Calculated properties

Within r2SCAN+rVV10, a full inhibitor layer of (dimethylamino)trimethylsilane (bound by SiMe3(NMe2) → SiC5H14N* + ½ H2) on bare W(110) (1.48 nm² cell, 2.0 molecules per nm²) is found to have a diameter of the largest gap after removing the most weakly bound molecule of 7.0 Å, a surface coverage θ from the molecules' van der Waals radii of 0.84, a maximum opening diameter of 1.4 Å and a mean molecular height above the surface, measured to the topmost atom of 5.4 Å.
wurtzite GaN co-doped with Zn (4.17% of cation sites) and Nb (2.08% of cation sites) (stress-free, one quasi-random Ga45Zn2NbN48 cell) was studied in r2SCAN+rVV10, where its effective CN of Ga equals 4.0, its average bond length l_av of Ga equals 1.944 Å, its effective CN of Zn equals 4.0, its average bond length l_av of Zn equals 2.019 Å, its effective CN of Nb equals 4.0 and its average bond length l_av of Nb equals 1.949 Å.
An In atom (bonded to 5 O at 2.08 to 2.27 Å) in amorphous In-Ga-Zn oxide (In:Ga:Zn = 3:1:2) (defect-free, quenched sample 7) was studied in LAK on r2SCAN geometries (remark: such values missed their lab check, which had only other elements; a learned potential made the glass), where its ¹¹⁵In C_Q equals -203 MHz.
Within r2SCAN+rVV10, cubic zinc-blende GaN with 12.5% of the cations substituted by Ca and 12.5% by Ti (stress-free, one quasi-random Ga36Ca6Ti6N48 cell) (remark: not checked against measurements) is found to have a unit-cell dimension a of 4.592 Å.
Within r2SCAN on r2SCAN+rVV10 geometries, a free-standing (210) film of 16 cation layers cut from rock salt (Fm-3m) MgO (2×1 cell, with 2 HF taken up on each face per 39 Å² cell) (remark: not checked against measurements) is found to have a surface energy γ (mean of both faces, relative to the crystal and free HF at 0 K) of -0.38 J/m², an energy relative to the bulk rock salt (Fm-3m) phase and free HF at 0 K of -58.1 meV per cation and a reaction energy per HF taken up by the bare film (negative if exothermic) of -2.747 eV.
Within r2SCAN+rVV10, a metal–ferroelectric–metal stack (P4mm BaTiO3 (001) film, TiC (001) electrodes, short-circuited) (17 cation planes thick, ending in TiO2, rock-salt TiC strained to fit the film, abrupt single-domain model, at the interface that the polarization points away from) (remark: not checked against measurements; the electrode is strained by up to 8.2%) is found to have a number of contacts per unit area between film O and electrode Ti atoms of 12.7 per nm², a minimum distance between O in the film and Ti in the electrode of 2.09 Å, an interatomic distance averaged over O(film)···Ti(electrode) contacts of 2.09 Å, a number of contacts per unit area between film Ti and electrode C atoms of 6.4 per nm², a minimum distance between Ti in the film and C in the electrode of 2.16 Å and an interatomic distance averaged over Ti(film)···C(electrode) contacts of 2.16 Å.
Within RPBE on PBEsol geometries, Re on Cu's site at the 1/2⟨110⟩ edge dislocation in Cu (Fm-3m, No. 225) (Burgers vector 1/2⟨110⟩, line along ⟨112⟩, glide plane (111), one defect per 8.7 Å of line) (remark: the same calculation in r2SCAN missed its lab check) is found to have a dislocation binding energy E_b (E_b > 0 means attraction) of 0.02 eV.
Within transition-state theory on r2SCAN+rVV10, the reaction [C6H5N]H* + MoOF4 → [C6H5N]MoOF3* + HF at a full inhibitor layer of aniline (bound by aniline → C6H6N* + ½ H2; 2.6 per nm²) on bare Mo(110) (1.54 nm² cell, gas at 10 Pa) (remark: not checked against measurements; each molecule is taken to wait as the bound ion; the adsorbed precursor is ionized, so this holds only at about one per cell; with estimated vibrations) is found to have an Arrhenius activation energy of the reaction from the adsorbed state at 400 °C of 1.86 eV, a log10 of the pre-exponential factor for the reaction from the adsorbed state in s⁻¹ at 400 °C of 12.0 and a log10 of the first-order rate constant for reaction of the adsorbed species, in s⁻¹, at 400 °C of -1.9.
The reaction Mo(CO)6 → Mo(CO)5* + CO on amorphous TiO2 with 4.1×10¹⁴ OH/cm² (1.46 nm² cell) was studied in optB88-vdW//r2SCAN+rVV10 (remark: r2SCAN+rVV10 missed its lab check on barriers; one patch of a glass that a learned potential made), where its barrier height measured from the adsorbed state equals 1.32 eV and its ΔE_TS (vs. separated reactants) equals 0.49 eV.
Within DFT (r2SCAN), Si dangling bond with two Si and one O back bonds near the Si(001)/HfO2 interface (0.6 Å into the Si from interface 2, the lower (001) face of Si against HfO2, total charge 0, reaction: Si-H → H in one of that atom's back bonds) (remark: one path at one site in one model; the same calculation in HSE06 missed its lab check) is found to have an E_a (forward) of 2.01 eV, a reverse energy barrier of 0.07 eV and a ΔE = E_final − E_initial of 1.94 eV.
the gas-phase ion-pair formation e⁻ + SnMe3Et → SnMe3⁻ + C2H5⁺ + e⁻ was studied in r2SCAN-D4//ωB97X-D3(BJ) (remark: not checked against measurements), where its thermochemical threshold E_th(0 K) equals 9.25 eV.
CH3NCH2 adsorbed at the Ni-terminated (100) face of δ-Ni2Si, with axes b < a < c was studied in rev-vdW-DF2 (remark: this method missed its lab check), where its adsorption energy (negative values indicate binding) equals -1.50 eV and its formation energy E_f with respect to gaseous CH4, NH3 and H2 equals 1.61 eV.
Within B3LYP-D4/C-PCM, Si(GeH3)3-GeH3(aq) (before any attack on the bond shown by the dash) is found to have a d(Si–Ge) for the bond to the leaving group of 2.390 Å.
Within transition-state theory on rev-vdW-DF2//r2SCAN+rVV10, HfCl4 adsorbed on TiN(111), with a full layer of NH in the places of the next N (0.93 nm² cell) (remark: not checked against measurements) is found to have a molecular desorption activation energy from the local Arrhenius slope at 250 °C of 1.21 eV, a log10 of the molecular desorption rate constant in s⁻¹ at 150 °C of 3.3, a log10 of the molecular desorption rate constant in s⁻¹ at 250 °C of 6.1, a log10 of the molecular desorption rate constant in s⁻¹ at 350 °C of 8.0 and a log10 of the molecular desorption rate constant in s⁻¹ at 450 °C of 9.3.
Within transition-state theory on rev-vdW-DF2//r2SCAN+rVV10, the reaction Ru(dmbd)(CO)2* + H2 → Ru(dmbd)(CO)2(H2) (which leaves the surface) on amorphous Si3N4 with 4.3 NH2 and 4.3 NH per nm², carrying the product of Ru(dmbd)(CO)3 → Ru(dmbd)(CO)2* + CO (1.16 nm² cell, gas at 10 Pa) (remark: not checked against measurements; its edge-sharing tetrahedra may be unusually reactive; one patch of a glass that a learned potential made; the slab has a lower form) is found to have a base-10 logarithm of the per-site net rate in s⁻¹ at 150 °C, assuming no competing reactions of -7.4, a base-10 logarithm of the per-site net rate in s⁻¹ at 250 °C, assuming no competing reactions of -5.0, a base-10 logarithm of the per-site net rate in s⁻¹ at 350 °C, assuming no competing reactions of -3.4 and a base-10 logarithm of the per-site net rate in s⁻¹ at 450 °C, assuming no competing reactions of -2.2.
Within PW6B95-D3(BJ)//ωB97X-D3(BJ), an intermediate of the gas-phase ligand exchange BCl3 + BH3 → BHCl2 + BH2Cl (singlet, with both the old and the new bonds) (remark: not checked against measurements) is found to have a relative enthalpy at 298 K (vs. separated reactants) of -48.4 kJ mol⁻¹.
Within DFT (PBEsol), perovskite SrTiO3 with 1 Hf for Ti in 4 formula units ((001) film at -1% biaxial strain, space group P1, pseudocubic axes a ≤ b, single domain at 0 K and fixed strain) (remark: the same calculation in r2SCAN+rVV10 missed its lab check; functionals give different space groups; for one orientation of the dopants; the cell is polar, so this may be a frozen ferroelectric's response; r2SCAN+rVV10 missed a lab check of how strain shifts anatase's soft mode; omits the quantum motion that keeps real SrTiO3 non-polar) is found to have an induced OOP polarization at 1 MV/cm (dielectrically softer sense) of 4.14 μC/cm2 and an energy-storage density W at 1 MV/cm normal to the film in the softer sense of 2.12 J/cm³.
A Zn atom (bonded to 4 O; 3.30 Å from the defect) at interstitial H (charge -1; as H on metal; nearest metals Ga at 1.6 Å, Zn at 1.8 Å, Zn at 2.9 Å, Zn at 3.2 Å and Zn at 3.3 Å) in a-InGaZnO4 was studied in HSE06 on r2SCAN geometries (remark: such values missed their lab check; a learned potential made the glass; the structure isn't a minimum in HSE06; usually not the lowest form at this charge; the sign means little, as η is near 1), where its C_Q (e²qQ/h) of ⁶⁷Zn equals 14.5 MHz.
Within DFT (r2SCAN), an O atom (of a hydroxyl; neighbours Zn at 2.03 Å (which has 4 O), Zn at 2.07 Å (4 O), In at 2.27 Å (6 O); H at 0.988 Å; 0.99 Å from the defect) at interstitial H (charge +1; as a hydroxyl; nearest metals Zn at 2.2 Å, Zn at 2.5 Å, Zn at 2.5 Å, In at 2.7 Å and Zn at 3.1 Å) in non-crystalline In–Ga–Zn oxide with [In]:[Ga]:[Zn] = 1:1:2 (remark: such values missed their lab check; a learned potential made the glass) is found to have a ¹⁷O quadrupolar coupling constant C_Q of -4.93 MHz and an EFG asymmetry parameter η of 0.24.
W_6 cluster on the clean α-MoO3(010) surface (lowest form found, unreacted with the surface) was studied in rev-vdW-DF2 (remark: the same calculation in r2SCAN+rVV10 missed its lab check; an atom lies within the surface; rests on an intact structure that is metastable against reacting with the surface), where its formation energy per atom with respect to bulk metal equals 1.67 eV, its binding energy per atom relative to free atoms (positive = bound) equals 7.07 eV and its E_frag (3 + 3 atoms, fragments adsorbed) equals -1.92 eV.
the gas-phase dissociation AlMe(NMe3) → AlMe + NMe3 was studied in ωB97M-V//ωB97X-D3(BJ) (remark: not checked against measurements), where its BDE at 0 K equals 0.52 eV.
an isolated system of one neutral scandium atom and one neutral iodine atom (lowest electronic state found, classical scattering by the repulsive part of the potential, by centre-of-mass energy) was studied in scalar-relativistic Hartree-Fock (remark: not checked against measurements), where its momentum-transfer cross section at 100 eV equals 5.14 Å², its momentum-transfer cross section at 300 eV equals 3.02 Å², its momentum-transfer cross section at 1000 eV equals 1.49 Å² and its momentum-transfer cross section at 3000 eV equals 0.746 Å².
the gas-phase dissociative electron attachment e⁻ + Si(NMe2)(OMe)3 → Si(OMe)3⁻ + NMe2 was studied in ωB97M-V//ωB97X-D3(BJ) (remark: not checked against measurements), where its thermochemical threshold E_th(0 K) equals 2.92 eV.
the reaction H2O2 + GeH3(GeH3) → H2O + GeH2(OH)(GeH3) in aqueous solution (undissociated molecules at 1 mol/L in pure water, no explicit solvent) was studied in ωB97M-V/C-PCM//B3LYP-D4 (remark: checked against only a few measurements), where its ΔG of reaction (25 °C) equals -345.1 kJ mol⁻¹.
Within optB88-vdW//r2SCAN+rVV10, the reaction HfCp(NMe2)3 → C11H22HfN3* + H* (by C-H scission; HfCp(NMe2)3 = (cyclopentadienyl)tris(dimethylamido)hafnium) at a full inhibitor layer of 3-hexyne (bound by hexyne → C6H9* + ½ H2; 3.2 per nm²), less one molecule per cell, on bare (0001) face of ruthenium (1.57 nm² cell) (remark: not checked against measurements) is found to have a ΔE_TS (vs. separated reactants) of 0.31 eV, a barrier height measured from the adsorbed state of 1.24 eV, a TS energy on the inhibited surface relative to that on the uninhibited surface, each at its best site of 2.48 eV and a reaction energy to the adsorbed products, relative to the separated reactants of -0.08 eV.
wurtzite AlN with Ca on 16.7% of the cation sites and Ge on 16.7% of the cation sites (stress-free, one quasi-random Al32Ca8Ge8N48 cell) was studied in r2SCAN+rVV10 (remark: the same calculation in HSE06 missed its lab check), where its calculated bandgap energy (counting any defect levels) equals 2.09 eV.
Within r2SCAN-D4//ωB97X-D3(BJ), the gas-phase dissociation SiF(NMe2)3 → SiF(NMe2)2 + NMe2 (remark: not checked against measurements) is found to have a BDE at 0 K of 3.96 eV.
the gas-phase ion-pair formation e⁻ + MoCl2(NMe2) → MoCl(NMe2)⁺ + Cl⁻ + e⁻ was studied in ωB97M-V//ωB97X-D3(BJ) (remark: not checked against measurements), where its thermochemical threshold E_th(0 K) equals 7.65 eV.
Within DFT (r2SCAN), Si_Ni substitution at the Σ3 (111)[1-10] STGB in CsCl-type NiAl (3.52 solute atoms per nm²) is found to have a shortest Si–Ni interatomic distance of 2.20 Å, a shortest Si–Al interatomic distance of 2.55 Å, a Bader charge of the Si solute of -1.24 e and a normal expansion relative to the clean grain boundary of 0.15 Å.
Within HSE06 ΔSCF on r2SCAN geometries, an O atom (neighbours Ga at 1.88 Å (which has 4 O), Ga at 1.98 Å (4 O), Zn at 2.03 Å (4 O); 2.73 Å from the defect) at interstitial H (charge -1; as H on metal; nearest metals Ga at 1.6 Å, Zn at 2.0 Å, Ga at 2.6 Å, Ga at 2.9 Å and Ga at 3.0 Å) in non-crystalline In–Ga–Zn oxide with [In]:[Ga]:[Zn] = 1:3:2 (remark: not checked against measurements; a learned potential made the glass; usually not the lowest form at this charge; without the cell's charged background, about 0.2 eV higher per unit of positive charge) is found to have an O 1s XPS binding energy shift vs. the mean over O atoms in the defect-free film of -0.07 eV.
H on O's site in a stack of amorphous HfO2 and amorphous SiO2 between TiN(001) electrodes with 1.7 more O per nm² (2.1 Å from the electrode's outer plane at interface 1 (with the amorphous HfO2), at a site bonded to 2 Hf + 1 Ti, 8.6×10¹³ per cm²) was studied in hybrid DFT (HSE06) (remark: one site in one model; only its sign was checked against measurements), where its electron Schottky barrier shift (positive if the effective work function rises) equals -0.13 eV.
Aniline adsorbed on α-cristobalite SiO2(101) with a surface Si-H density of 4.9 nm⁻² (1.63 nm² cell, gas at 10 Pa) was studied in transition-state theory on HSE06-D3(BJ)//r2SCAN+rVV10 (remark: not checked against measurements), where its log10(equilibrium coverage) of the molecularly adsorbed species at 250 °C, as a fraction of sites and with reactions neglected equals -8.0.